Calculated properties

YRh$_6$Ga$_5$ in No. 65
functional: r2SCAN meta-GGA
reflectance at a wavelength of 450 nm: 48 %
reflectance at a wavelength of 550 nm: 47 %
reflectance at a wavelength of 633 nm: 46 %
reflectance at a wavelength of 650 nm: 47 %

Ca$_2$Ir$_3$PdSi$_4$ in No. 115
functional: r2SCAN meta-GGA
reflectance at a wavelength of 450 nm: 47 %
reflectance at a wavelength of 550 nm: 60 %
reflectance at a wavelength of 633 nm: 66 %
reflectance at a wavelength of 650 nm: 67 %

LaRhCuSn$_2$ in No. 129
functional: r2SCAN meta-GGA
reflectance at a wavelength of 450 nm: 49 %
reflectance at a wavelength of 550 nm: 54 %
reflectance at a wavelength of 633 nm: 55 %
reflectance at a wavelength of 650 nm: 55 %

Mg$_5$NiAg$_6$ in No. 71
functional: r2SCAN meta-GGA
reflectance at a wavelength of 450 nm: 73 %
reflectance at a wavelength of 550 nm: 68 %
reflectance at a wavelength of 633 nm: 78 %
reflectance at a wavelength of 650 nm: 79 %

EuAgP in P63/mmc
functional: r2SCAN meta-GGA
reflectance at a wavelength of 450 nm: 48 %
reflectance at a wavelength of 550 nm: 42 %
reflectance at a wavelength of 633 nm: 36 %
reflectance at a wavelength of 650 nm: 35 %

KEuS2 in R-3m
functional: r2SCAN+rVV10
reflectance at a wavelength of 450 nm: 16 %
reflectance at a wavelength of 550 nm: 11 %
reflectance at a wavelength of 633 nm: 13 %
reflectance at a wavelength of 650 nm: 13 %

Ti$_3$Se in No. 82
functional: r2SCAN meta-GGA
reflectance at a wavelength of 450 nm: 51 %
reflectance at a wavelength of 550 nm: 56 %
reflectance at a wavelength of 633 nm: 57 %
reflectance at a wavelength of 650 nm: 58 %

MgAgGa$_4$ in No. 10
functional: r2SCAN meta-GGA
reflectance at a wavelength of 450 nm: 84 %
reflectance at a wavelength of 550 nm: 82 %
reflectance at a wavelength of 633 nm: 81 %
reflectance at a wavelength of 650 nm: 81 %